DFT results

DFT (r2SCAN) predicts that BaMgO2 (Cmcm, orthorhombic) has an electron effective mass along [100] of 0.32 m_0, an electron effective mass along the b axis of 0.76 m_0 and a c-axis electron effective mass of 1.2 m_0.

DFT (r2SCAN) predicts that Sc2MnIr3 (P6_3/mmc, hexagonal) has a total DOS at the Fermi energy calculated with SOC of 0.65 per eV per atom and a cohesive energy including spin-orbit coupling of 5.91 eV per atom.